First-principles data

Crystal; Symmetry; Functional; Result
CrAm2O4; No. 139; r2SCAN+U; "average partial charge on chromium by Bader partitioning 1.83 e; average partial charge on americium by Bader partitioning 1.79 e; average partial charge on oxygen by Bader partitioning -1.35 e"
CaBiGaO4; No. 63; r2SCAN; "average partial charge on calcium by Bader partitioning 1.62 e; average partial charge on bismuth by Bader partitioning 1.86 e; average partial charge on gallium by Bader partitioning 1.85 e; average partial charge on oxygen by Bader partitioning -1.33 e"
BiO2; No. 15; r2SCAN; "average partial charge on bismuth by Bader partitioning 2.32 e; average partial charge on oxygen by Bader partitioning -1.16 e"
CuSn(BO3)2; No. 2; r2SCAN+U; "average partial charge on copper by Bader partitioning 1.34 e; average partial charge on tin by Bader partitioning 2.65 e; average partial charge on boron by Bader partitioning 2.42 e; average partial charge on oxygen by Bader partitioning -1.47 e"
TiNbMn4; No. 160; r2SCAN; "average partial charge on titanium by Bader partitioning 1.28 e; average partial charge on niobium by Bader partitioning 0.65 e; average partial charge on manganese by Bader partitioning -0.48 e"
TaPd2Au6; No. 12; r2SCAN; "average partial charge on tantalum by Bader partitioning 1.74 e; average partial charge on palladium by Bader partitioning -0.15 e; average partial charge on gold by Bader partitioning -0.24 e"
CsBrF6; No. 148; r2SCAN; "average partial charge on cesium by Bader partitioning 0.96 e; average partial charge on bromine by Bader partitioning 2.42 e; average partial charge on fluorine by Bader partitioning -0.56 e"
CrAsS3; No. 62; r2SCAN+rVV10; "average partial charge on chromium by Bader partitioning 1.39 e; average partial charge on arsenic by Bader partitioning 0.90 e; average partial charge on sulfur by Bader partitioning -0.77 e"
KBiBeF6; No. 11; r2SCAN; "average partial charge on potassium by Bader partitioning 0.92 e; average partial charge on bismuth by Bader partitioning 2.31 e; average partial charge on beryllium by Bader partitioning 1.78 e; average partial charge on fluorine by Bader partitioning -0.83 e"
La12Ni5Al; No. 71; r2SCAN; "average partial charge on lanthanum by Bader partitioning 0.77 e; average partial charge on nickel by Bader partitioning -1.48 e; average partial charge on aluminum by Bader partitioning -1.81 e"
SrRu2C2; No. 70; r2SCAN; "average partial charge on strontium by Bader partitioning 1.37 e; average partial charge on ruthenium by Bader partitioning 0.31 e; average partial charge on carbon by Bader partitioning -0.99 e"
Cs2ThI2Br4; I4/mmm; r2SCAN+rVV10; "average partial charge on cesium by Bader partitioning 0.86 e; average partial charge on thorium by Bader partitioning 2.37 e; average partial charge on iodine by Bader partitioning -0.65 e; average partial charge on bromine by Bader partitioning -0.70 e"
YAg4Au; F-43m; r2SCAN; "average partial charge on yttrium by Bader partitioning 1.79 e; average partial charge on silver by Bader partitioning -0.25 e; average partial charge on gold by Bader partitioning -0.77 e"
Ni5GaAl2; Cmmm; r2SCAN; "average partial charge on nickel by Bader partitioning -0.81 e; average partial charge on gallium by Bader partitioning 0.13 e; average partial charge on aluminum by Bader partitioning 1.97 e"
Li2Fe2Mo3O12; No. 60; r2SCAN+U; "average partial charge on lithium by Bader partitioning 0.91 e; average partial charge on iron by Bader partitioning 1.59 e; average partial charge on molybdenum by Bader partitioning 2.78 e; average partial charge on oxygen by Bader partitioning -1.11 e"
Ge(PO4)F; No. 62; r2SCAN; "average partial charge on germanium by Bader partitioning 2.75 e; average partial charge on phosphorus by Bader partitioning 3.92 e; average partial charge on oxygen by Bader partitioning -1.48 e; average partial charge on fluorine by Bader partitioning -0.75 e"